Calculated properties

[r2SCAN meta-GGA] GaP [F-43m], Ni_Ga at the P core of the perfect 60° dislocation, Burgers vector 1/2⟨110⟩, line along ⟨110⟩, glide plane (111), core structure: glide set, with a 5/7 ring and a single period, one defect per 15.4 Å of line (remark: this method missed its lab check in Si; includes the potential of a charged line, which depends on the cell): E_b to the dislocation (E_b > 0 attractive), E_F at midgap, q_core = +1, q_bulk = -1 = 0.56 eV, defect–dislocation binding energy for q = -1, positive for attraction = 0.67 eV
[HSE06 on r2SCAN geometries] GaSb [F-43m], interstitial copper at the 30° Shockley partial with an gallium core, Burgers vector 1/6⟨112⟩, line along ⟨110⟩, glide plane (111), core structure: glide set, with its core atoms paired along the line, one defect per 17.3 Å of line (remark: the same calculation in r2SCAN missed its lab check in Si; includes the potential of a charged line, which depends on the cell; an electronic state is unsure): defect–dislocation binding energy at E_F = E_V + 0.1 eV, positive for attraction = 0.46 eV, defect–dislocation binding energy at E_F = E_V + 0.69 eV, positive for attraction = 0.57 eV
[HSE06 on r2SCAN geometries] ZnSe [F-43m], In_Zn at the Se core of the 30° Shockley partial dislocation, Burgers vector 1/6⟨112⟩, line along ⟨110⟩, glide plane (111), lowest core structure found, one defect per 16.0 Å of line (remark: the same calculation in r2SCAN missed its lab check in Si; includes the potential of a charged line, which depends on the cell): defect–dislocation binding energy for q = +1, positive for attraction = 0.89 eV
[dielectric-dependent r2SCAN hybrid on r2SCAN geometries] AlSb [F-43m], Ge_Al at the Sb core of the 90° Shockley partial dislocation, Burgers vector 1/6⟨112⟩, line along ⟨110⟩, glide plane (111), core structure: glide set, with the double-period reconstruction, one defect per 17.5 Å of line (remark: the same calculation in r2SCAN missed its lab check in Si; includes the potential of a charged line, which depends on the cell): E_b to the dislocation (E_b > 0 attractive), E_F at midgap, q_core = -2, q_bulk = +1 = 0.84 eV
[dielectric-dependent r2SCAN hybrid on r2SCAN geometries] Si [Fd-3m], Ni interstitial at the perfect screw dislocation, Burgers vector 1/2⟨110⟩, line along ⟨110⟩, core structure: glide set, reconstructed with a double period, one defect per 15.4 Å of line (remark: the same calculation in r2SCAN missed its lab check): defect–dislocation binding energy for q = 0, positive for attraction = 0.70 eV
[HSE06 on r2SCAN geometries] SiC [P6_3mc], As substituting for Si at the C-core basal-plane 90° Shockley partial, 4H polytype, Burgers vector 1/3⟨1-100⟩, line along ⟨11-20⟩, glide plane (0001), core structure: glide set, with the single-period reconstruction, one defect per 12.3 Å of line (remark: the same calculation in r2SCAN missed its lab check in Si; the clean core has a lower form, which was corrected for): defect–dislocation binding energy at E_F = E_V + 0.51 eV, positive for attraction = 0.25 eV, defect–dislocation binding energy at E_F = E_V + 2.61 eV, positive for attraction = 0.77 eV
[RPBE on PBEsol geometries] Ag [Fm-3m], Ag-site Re impurity at the edge dislocation (b = 1/2⟨110⟩), Burgers vector 1/2⟨110⟩, line along ⟨112⟩, glide plane (111), one defect per 9.9 Å of line (remark: the same calculation in r2SCAN missed its lab check; relaxed with another moment than this method's; only the best place tried, as it's hardly bound or is repelled): binding energy to the dislocation (positive = attractive) = -0.03 eV
[r2SCAN on PBEsol geometries] Al [Fm-3m], Os on Al's site at the 1/2⟨110⟩ 60° dislocation, Burgers vector 1/2⟨110⟩, line along ⟨110⟩, glide plane (111), one defect per 8.5 Å of line (remark: this method missed its lab check): binding energy to the dislocation (positive = attractive) = 0.23 eV
[HSE06 on r2SCAN geometries] GaAs [F-43m], Sb_As at the Ga core of the perfect 60° dislocation, Burgers vector 1/2⟨110⟩, line along ⟨110⟩, glide plane (111), core structure: glide set, with a 5/7 ring and a single period, one defect per 16.0 Å of line (remark: the same calculation in r2SCAN missed its lab check in Si): defect–dislocation binding energy for q = 0, positive for attraction = 0.55 eV
[r2SCAN meta-GGA] Ge [Fd-3m], Ag_i at the Lomer dislocation, Burgers vector 1/2⟨110⟩, line along ⟨110⟩, glide plane (001), core structure: 5/7 ring, one defect per 16.1 Å of line (remark: this method missed its lab check in Si; the clean dislocation would itself be charged; the crystal between the cell's cores is strongly sheared): defect–dislocation binding energy for q = +1, positive for attraction = 1.15 eV
[dielectric-dependent r2SCAN hybrid on r2SCAN geometries] GaN [P63mc], Zn on Ga's site at the threading mixed (a+c) dislocation, Burgers vector 1/3⟨11-23⟩, line along [0001], glide plane (1-100), lowest core structure found, one defect per 10.4 Å of line (remark: the same calculation in r2SCAN missed its lab check in Si; may not be converged with the cell's size): defect–dislocation binding energy for q = -1, positive for attraction = 0.78 eV
[dielectric-dependent r2SCAN hybrid on r2SCAN geometries] InP [F-43m], Ga on In's site at the In core of the 30° Shockley partial, Burgers vector 1/6⟨112⟩, line along ⟨110⟩, glide plane (111), core structure: glide set, with its core atoms paired along the line, one defect per 16.7 Å of line (remark: the same calculation in r2SCAN missed its lab check in Si): defect–dislocation binding energy for q = 0, positive for attraction = 0.15 eV
[dielectric-dependent r2SCAN hybrid on r2SCAN geometries] AlAs [F-43m], As_Al at the Al core of the 30° Shockley partial dislocation, Burgers vector 1/6⟨112⟩, line along ⟨110⟩, glide plane (111), core structure: glide set, with its core atoms paired along the line, one defect per 16.1 Å of line (remark: the same calculation in r2SCAN missed its lab check in Si; includes the potential of a charged line, which depends on the cell): E_b to the dislocation (E_b > 0 attractive), E_F at midgap, q_core = +2, q_bulk = +1 = 1.83 eV
[r2SCAN on PBEsol geometries] Nb [Im-3m], C interstitial at the 1/2⟨111⟩ screw dislocation, Burgers vector 1/2⟨111⟩, line along ⟨111⟩, one defect per 8.5 Å of line (remark: this method missed its lab check in other metals): binding energy to the dislocation (positive = attractive) = 0.17 eV
[r2SCAN meta-GGA] C [Fd-3m], O replacing C at the 90° Lomer dislocation, Burgers vector 1/2⟨110⟩, line along ⟨110⟩, glide plane (001), core structure: 5/7 ring, one defect per 10.1 Å of line (remark: this method missed its lab check in Si; the crystal between the cell's cores is strongly sheared): defect–dislocation binding energy for q = 0, positive for attraction = 4.18 eV, defect–dislocation binding energy for q = +1, positive for attraction = 3.11 eV, defect–dislocation binding energy for q = -1, positive for attraction = 5.03 eV
[HSE06 on r2SCAN geometries] AlN [P6_3mc], Cd substituting for Al at a c-type threading screw dislocation (TSD), Burgers vector [0001], line along [0001], lowest core structure found, one defect per 10.0 Å of line (remark: the same calculation in r2SCAN missed its lab check in Si): defect–dislocation binding energy for q = -1, positive for attraction = 2.78 eV, defect–dislocation binding energy for q = 0, positive for attraction = 3.83 eV
[RPBE on PBEsol geometries] Ti [P63/mmc], Sn on Ti's site at the prismatic ⟨a⟩ edge dislocation, Burgers vector 1/3⟨11-20⟩, line along [0001], glide plane (1-100), one defect per 9.2 Å of line (remark: the same calculation in r2SCAN missed its lab check in other metals): binding energy to the dislocation (positive = attractive) = 0.36 eV
[DFT (PBEsol)] Ta [Im-3m], He interstitial at a ⟨100⟩ edge dislocation, Burgers vector ⟨100⟩, line along ⟨011⟩, glide plane (011), one defect per 9.3 Å of line (remark: the same calculation in r2SCAN missed its lab check): binding energy to the dislocation (positive = attractive) = 1.51 eV
[DFT (PBEsol)] Ir [Fm-3m], Ir-site Re impurity at the edge dislocation (b = 1/2⟨110⟩), Burgers vector 1/2⟨110⟩, line along ⟨112⟩, glide plane (111), one defect per 9.4 Å of line (remark: the same calculation in r2SCAN missed its lab check in other metals): binding energy to the dislocation (positive = attractive) = 0.21 eV
[HSE06 on r2SCAN geometries] ZnTe [F-43m], interstitial sodium at the 30° Shockley partial with an zinc core, Burgers vector 1/6⟨112⟩, line along ⟨110⟩, glide plane (111), core structure: glide set, unreconstructed, one defect per 17.3 Å of line (remark: the same calculation in r2SCAN missed its lab check in Si; the core shifts or is rebuilt, so it depends on the defects' spacing; includes the potential of a charged line, which depends on the cell): E_b to the dislocation (E_b > 0 attractive), E_F at midgap, q_core = -1, q_bulk = +1 = 0.15 eV, defect–dislocation binding energy for q = +1, positive for attraction = -0.08 eV
[r2SCAN on PBEsol geometries] Mo [Im-3m], Ru on Mo's site at the ⟨100⟩ edge dislocation, Burgers vector ⟨100⟩, line along ⟨011⟩, glide plane (011), one defect per 8.9 Å of line (remark: this method missed its lab check in other metals): binding energy to the dislocation (positive = attractive) = 1.25 eV